First-principles data

Within optB88-vdW//rev-vdW-DF2, the reaction Al(dmap)I2* → Al(dmap)I* + I* on Al/Cu-terminated η2-CuAl(001) (axes b < c < a) (dmap: 1-dimethylamino-2-propoxide) (remark: the same calculation in rev-vdW-DF2 missed its lab check) is found to have an activation energy from the adsorbed reactant of 0.21 eV and a transition-state energy relative to the gas-phase reactant of -2.35 eV.
the aqueous cleavage of the Si-N bond of Si(NH2)(OH)2-NHSiH3 (a cluster model of silicon nitride) by the HO2⁻ anion with its O-O bond intact (explicit solvation by 3 further H2O, 1 mol dm⁻³ etchant, by an associative mechanism) was studied in ωB97M-V/SMD//B3LYP-D4 (remark: this method missed its lab check; the change with temperature is unreliable; a deeper minimum may come first, from which it would be higher; ωB97M-V's Si-N barriers are far below those from measured etch rates), where its ΔG‡(80 °C, largest rise from reactants or any earlier minimum) equals 51.0 kJ mol⁻¹ and its per-bond log10 TST rate (rate in s⁻¹) for 1 M etchant at T = 80 °C equals 5.3.
Within CCSD(T)//ωB97X-D3(BJ), the gas-phase protolysis Ru(NH2)Cl3 + NH3 → Ru(NH2)2Cl2 + HCl (remark: the same calculation in ωB97M-V missed its lab check on activation energies; the saddle lies below the separated products; its basis overbinds saddles with such heavy atoms, so the barrier is probably too low) is found to have an activation enthalpy ΔH‡ at 298 K for the singlet pathway from isolated reactants of 1.9 kJ mol⁻¹.
Within HSE06 hybrid DFT, the Ag_Zn–Li_Zn pair in zinc oxide (charge -1, spin 1/2, about Cs symmetry, nucleus: O with 3 Zn at 1.94 to 1.95 Å and 1 Ag at 2.31 Å, 2.31 Å from the atom with the most spin, mean of 2 alike) is found to have an isotropic ¹⁷O HFCC of -22.8 MHz, an anisotropic ¹⁷O hyperfine coupling constant b (A∥ = a + 2b) of -13.6 MHz, a spin density integrated over the atom's Voronoi cell of 0.076 electrons, a PAW-sphere s spin population of the atom of 0.003 electrons and a p contribution to the site's PAW-sphere spin magnetisation of 0.070 electrons.
atomic Cl on the Ni-terminated δ-Ni2Si(100) surface (lattice parameters ordered b < a < c, 1.9 atoms nm⁻² Cl, most stable position) was studied in rev-vdW-DF2, where its maximum atomic displacement d_max in the host equals 0.44 Å and its elastic strain energy stored in the host lattice equals 0.34 eV.
ZrO2:(Ge,Ce) in the polar Pca2₁ phase, on 3.12% and 3.12% of cation sites respectively (cell and ions relaxed to zero stress, single Zr30GeCeO64 SQS cell) was studied in r2SCAN meta-GGA, where its one third of the trace of the static dielectric tensor at fixed strain equals 26.9, its ε_11^S (static, a = long axis) equals 21.9, its static dielectric constant along b at fixed strain equals 29.1 and its static dielectric constant along the polar c axis at fixed strain equals 29.7.
The band of the bend of NH bonded to two Si (one mode per cell) at the reacting site before the step N-HfCl3* + N2H4 → N-HfCl2(NHNH2)* + HCl (earlier: HfCl4 binds at N-H and loses Cl as HCl) on β-Si3N4(0001) (NH2: 6.0 nm⁻², NH: 6.0 nm⁻²) (computational cell 1.5 nm² in area) was studied in rev-vdW-DF2 (remark: such values missed their lab check in r2SCAN+rVV10), where its harmonic normal-mode frequency equals 1186 cm^-1.
dissociation of adsorbed CH2NH into CHNH* and H* on Al-terminated ZrAl3(110) (D0₂₃ structure) was studied in harmonic transition-state theory on RPBE//rev-vdW-DF2, where its lg(k_fwd/s⁻¹) at 200 °C equals 5.2, its lg(k_fwd/s⁻¹) at 300 °C equals 6.6, its lg(k_fwd/s⁻¹) at 400 °C equals 7.6, its log10 k_b (s⁻¹ per site, unit coverages) at 300 °C equals 6.7 and its log10 of the probability of reaction per surface impingement from the gas at 300 °C equals -2.2.
The etch step (*O)SiF3 + Cl2(g) → *OCl + SiClF3(g) (Cl2 breaking the last Si-O back bond; once the site has reacted with 1 HF) on amorphous SiO2 with 4.1 F per nm² (at a site where one Si atom starts bonded to F at 1.56, F at 1.56, F at 1.57, O at 1.60 Å, 1.45 nm² cell) was studied in r2SCAN+rVV10 (remark: one patch of a glass that a learned potential made; one site of one small amorphous model; the surface is metastable, as it has a lower form), where its zero-point correction to the activation barrier from the adsorbed state equals -0.04 eV, its zero-point correction to the apparent activation barrier, measured from the separated reactants equals -0.02 eV, its ZPE contribution to the adsorption energy of the unreacted adsorbed state equals 0.02 eV and its zero-point contribution to the reaction energy with reactants and products both at infinite separation equals -0.02 eV.
the product complex of the gas-phase ligand exchange NiCl2 + AlI3 → NiClI + AlClI2 (triplet) was studied in ωB97X-V, where its distance between the Ni and Cl atoms whose bond is broken in the reaction equals 2.42 Å, its Mayer bond order of the Ni–Cl bond broken in the reaction equals 0.46, its distance between the Al and I atoms whose bond is broken in the reaction equals 5.14 Å, its Mayer bond order of the Al–I bond broken in the reaction equals 0.00, its r(Ni–I) for the bond made in the reaction equals 2.41 Å and its nickel-iodine bond order from Mayer analysis for the bond that the reaction forms equals 1.27.
Within B2GP-PLYP-D3(BJ)//ωB97X-D3(BJ), the gas-phase dissociative ionization e⁻ + CoCp(CO)(py) → CoCp(CO) + pyridine⁺ + 2 e⁻ (py: pyridine) (remark: not checked against measurements; a ground state's spin is unsure; spin-contaminated) is found to have a thermochemical onset at 0 K of 9.08 eV.
Within DD-RSH-CAM, the Ir_Ge defect in triclinic ordered GeSe0.25S0.75 (space group P-1, No. 2) (ordered alloy, 2i site coordinated by 2 S and 1 Se, mean distance 2.48 Å) is found to have an Ir–S nearest-neighbour bond length for charge -2 of 2.34 Å, an off-center distance of the Ir dopant, charge state -2 of 0.91 Å, an Ir–S nearest-neighbour bond length for charge -3 of 2.32 Å and an off-center distance of the Ir dopant, charge state -3 of 0.93 Å.
Zn(C2H5)2 adsorbed on Mo(110) precovered with 5.3 Br per nm² (1.12 nm² cell) was studied in rev-vdW-DF2 (remark: this method missed its lab check on clean surfaces; the layer rearranges into a higher form than its reference, and a lower one may exist), where its adsorption energy E_ads (negative = bound) equals -1.15 eV.
A recoiling C atom in SiC (space group P63mc) (4H polytype, on one of the polytype's inequivalent sites, bonded to 4 Si, 192-atom cell at 0 K, kicked along [0.45 0.55 -1 0.12], 26° from pointing at a bonded neighbour, on a line that passes 0.8 Å from the C atom 3.0 Å ahead, one trajectory after a recoil of 51.4 eV) was studied in HSE06 on r2SCAN geometries (remark: not checked against measurements), where its stored defect energy after relaxation equals 8.98 eV.
Within DFT-LDA, a bilayer of boron phosphide on MoSSe (Se-Mo-S from the bottom) midway between AbA Ba and AbA Cb stacking (stacking listed bottom to top, anions in uppercase, layers strained to a common in-plane lattice constant) (remark: not checked against measurements) is found to have a total energy relative to AbA Ba stacking of -4.86 meV per unit cell, an interlayer distance between facing atomic planes of 3.311 Å and an electrostatic potential step Δφ across the slab (vacuum above minus below) of -495.5 mV.
Within r2SCAN meta-GGA, MgZnO2 (Pmc21) with Ce replacing 12.5% of the Mg atoms, i.e. 2.6×10²¹ Ce atoms per cm³ (ordered alloy, periodic dopants in charge state q = 0, undoped lattice parameters from r2SCAN, w/o SOC) (remark: the same calculation in HSE06 missed its lab check; the mass is rough, as the band is strongly mixed) is found to have an optical effective mass of electrons m*_opt of 0.710 m_0 and a Drude plasma frequency of 2.27 eV.